Within PET-OMAD-S (machine-learned potential), orthorhombic Al₂GaSb₃ [#21] (remark: without LO-TO splitting) is found to have an ω_max(Γ) of 328 cm^-1.